- Ag(BF₄)Cl (P4/nmm): DFT-r2SCAN convex hull distance ΔE_hull 49 meV per atom, cohesive energy 4.11 eV/atom, mass per unit volume 3.40 g cm⁻³
- Mg₆Pd₅Cu (Immm): DFT-r2SCAN interband contribution to ε2 at 3 eV 7.4, interband contribution to ε2 at 5 eV 3.5
- C12H17NO4S (P21): r²SCAN+rVV10 NN H–N separation 1.02 Å, NN H–O separation 1.06 Å, NN C–H separation 1.08 Å, NN C–O separation 1.23 Å, NN H–S separation 1.35 Å, NN C–C separation 1.39 Å
- Ti₆FePd (C2/m): DFT-r2SCAN elastic stiffness constant C11 216 GPa, elastic stiffness constant C12 94.2 GPa, elastic stiffness constant C13 106 GPa, elastic stiffness constant C22 210 GPa, elastic stiffness constant C23 95.5 GPa, elastic stiffness constant C33 182 GPa
- La₈AsSe₄S₃ (R-3m): r²SCAN+rVV10 ⟨q_Bader⟩(La) 1.57 e, ⟨q_Bader⟩(As) -1.84 e, ⟨q_Bader⟩(Se) -1.47 e, ⟨q_Bader⟩(S) -1.61 e
- Sr₅PdP (P2₁/m): r²SCAN+rVV10 ⟨V_Bader⟩(Sr) 35.2 Å3, ⟨V_Bader⟩(Pd) 55.8 Å3, ⟨V_Bader⟩(P) 46.5 Å3
- Fr₂Se₃ (Cmc2₁): r²SCAN+rVV10 average volume per atom 39 Å³/atom
- Na₂GaVF₈ (Cmmm): DFT-HSE06 calculated electronic band gap 3.6 eV
- RbVBr3 (P63/mmc): DFT-HSE06 calculated electronic band gap 4.1 eV
- Na₂HgPdF₆ (P1): DFT-r2SCAN r2SCAN Eg w/o SOC 1.80 eV
- MgCo₄Zn₈ (I4/mmm): DFT-r2SCAN Drude plasma energy ħΩ_p 4.97 eV, Fermi velocity vF (rms) 6.59 ×10⁵ m/s, product of resistivity and mean free path 14.9 ×10⁻¹⁶ Ω m², lowest plasma frequency ωp 3.90 eV, largest principal value of ωp 5.43 eV, ρ × λ (best axis) 12.6 ×10⁻¹⁶ Ω m²
- Sc3Zr2In4 (C2/m): DFT-r2SCAN elastic stiffness constant C11 127 GPa, elastic stiffness constant C12 71.2 GPa, elastic stiffness constant C13 48.2 GPa, elastic stiffness constant C22 131 GPa, elastic stiffness constant C23 45.7 GPa, elastic stiffness constant C33 139 GPa
- BaNi2Rh (Pmmn): DFT-r2SCAN NN Ni–Rh separation 2.40 Å, NN Ba–Ni separation 3.00 Å
- VAl (Cmmm): DFT-r2SCAN real part of the relative permittivity at 633 nm 7.3, imaginary part of the relative permittivity at 633 nm 25
- Na₃NiGa₂O₆ (C2/m): r²SCAN+U Ga quadrupolar coupling magnitude 17.0 MHz, max. NQR freq. (Ga) 8.99 MHz
- MnSnI₄ (C2/m): r²SCAN+U+rVV10 ⟨V_Bader⟩(Mn) 14.1 Å3, ⟨V_Bader⟩(Sn) 24.7 Å3, ⟨V_Bader⟩(I) 46.4 Å3
- Ru₅CuGa₆ (Immm), recoil-free γ-ray resonance absorption by ruthenium-99: DFT-r2SCAN ⟨δ⟩ relative to Ru metal -0.62 mm/s
- half-Heusler YPdSb, recoil-free γ-ray resonance absorption by antimony-121: DFT-r2SCAN Sb Mössbauer isomer shift with respect to InSb 1.78 mm/s, eQV_zz(Sb) 0.00 mm/s
- Ca₂GdSbO₆ (Pc): r²SCAN shifted to the HSE06 gap principal refractive index at 589 nm (axis nearly normal to the ab plane) 1.90, b-axis refractive index at 589 nm 1.93, index of refraction at 589 nm along a principal axis tilted 7° from a 1.93
- Sc₃Zr₃NiTe₂ (P-62m): DFT-r2SCAN elastic stiffness constant C11 160 GPa, elastic stiffness constant C12 67.2 GPa, elastic stiffness constant C13 65.8 GPa, elastic stiffness constant C33 111 GPa, elastic stiffness constant C44 62.3 GPa
- Ca₂MnPt₃Ga₄ (P-4m2): DFT-r2SCAN average volume per atom 19 Å³/atom
- RhPd₅Pt₆ (Immm): DFT-r2SCAN electron occupation of the 4d subshell per rhodium atom 8.1, occupied Rh 4d band centre relative to EF -2.75 eV, electron occupation of the 4d subshell per palladium atom 9.2, occupied Pd 4d band centre relative to EF -2.87 eV, electron occupation of the 5d subshell per platinum atom 8.9, occupied Pt 5d band centre relative to EF -3.22 eV
- BaPtCuAl₅ (Imm2): DFT-r2SCAN elastic stiffness constant C11 154 GPa, elastic stiffness constant C12 57.4 GPa, elastic stiffness constant C13 33.1 GPa, elastic stiffness constant C22 166 GPa, elastic stiffness constant C23 42.7 GPa, elastic stiffness constant C33 129 GPa
- Sc4Pt2In5 (P2/m): DFT-r2SCAN electron occupation of the 3d subshell per scandium atom 1.8, occupied Sc 3d band centre relative to EF -2.17 eV, electron occupation of the 5d subshell per platinum atom 8.9, occupied Pt 5d band centre relative to EF -3.84 eV, electron occupation of the 5s subshell per indium atom 1.2, occupied In 5s band centre relative to EF -5.65 eV